{"compound": "bond scission of adsorbed HCOOH that gives CHOH* and O* on iridium (100)", "method": "rev-vdW-DF2", "remark": "this method missed its lab check", "activation barrier relative to the adsorbed reactant [eV]": 0.58, "E_TS relative to the gas-phase reactant [eV]": -0.27}